DFT results

Calculations on a (110) slab of Ni$_{5}$V in C2/m (6.3 Å film) with MEAM (force field) yield a surface energy γ of 2.18 J/m².